Simulation summary

| crystal | symmetry | system | experimental value | theory | remark | result |
|---|---|---|---|---|---|---|
| chalcopyrite copper thiogallate | - | selenium-on-gallium substitution, doped with 25% selenium | undoped CuGaS2 (chalcopyrite, I-42d): band gap 2.43 eV (direct) | SOGGA | - | calculated widest gap in the density of states around E_F 0.607 eV; calculated ε(lowest unoccupied) − ε(highest occupied) 0.000 eV |
| ZnS | P3m1 | Na substituting for Zn (site 2 of 8), 1 in 24 | undoped ZnS (zincblende, F-43m): band gap 3.8 eV (direct) | HSE06 | - | calculated widest gap in the density of states around E_F 3.225 eV |
| selenious anhydride | Pmc2_1 | - | - | HSE06+D3 | - | calculated widest gap in the density of states around E_F 5.202 eV; calculated ε(lowest unoccupied) − ε(highest occupied) 5.202 eV |
| AcFI2 | - | bromine-on-iodine substitution in a sheet, 1 in every 18 substituted | - | HISS | - | calculated widest gap in the density of states around E_F 4.855 eV; calculated ε(lowest unoccupied) − ε(highest occupied) 4.855 eV |
| SnHf3SSe7 | P3m1 | neutral antisite tin on the hafnium sublattice (site 3 of 3), calculated in a cell of 36 atoms | - | r²SCAN+D3(BJ) | - | calculated widest gap in the density of states around E_F 0.355 eV; calculated ε(lowest unoccupied) − ε(highest occupied) 0.355 eV |
| rock-salt gallium mononitride | - | - | GaN (2H, P63mc): band gap 3.44 eV (direct) | HISS | - | calculated widest gap in the density of states around E_F 2.676 eV; calculated ε(lowest unoccupied) − ε(highest occupied) 2.676 eV |
| InGa2Al4N7 | R3m | - | - | PBEsol | - | calculated widest gap in the density of states around E_F 1.321 eV; calculated ε(lowest unoccupied) − ε(highest occupied) 1.321 eV |
| RbKPdBr4 | Pmmm | neutral K-on-Rb antisite, 28-atom cell | - | DD-r²SCANH | doubtful | calculated widest gap in the density of states around E_F 4.289 eV |
| ordered Ga0.8Al0.2P0.6Sb0.4 | Cm | - | - | TASK | - | calculated widest gap in the density of states around E_F 1.255 eV; calculated ε(lowest unoccupied) − ε(highest occupied) 1.255 eV |
| PtSn4S9Se | Cm | lead-on-tin substitution (site 4 of 4), doped with 25% lead | - | LDA | - | calculated widest gap in the density of states around E_F 0.632 eV; calculated ε(lowest unoccupied) − ε(highest occupied) 0.632 eV |
| Cd3LiCsO4 | Cm | neutral oxygen monovacancy (site 3 of 4), calculated in a cell of 27 atoms | - | HSE06 | - | calculated widest gap in the density of states around E_F 2.019 eV; calculated ε(lowest unoccupied) − ε(highest occupied) 2.019 eV |
| TlLiSSe | I2_12_12_1 | neutral antisite sulfur on the selenium sublattice, calculated in a cell of 32 atoms | - | HSE06 | - | calculated widest gap in the density of states around E_F 1.918 eV; calculated ε(lowest unoccupied) − ε(highest occupied) 1.918 eV |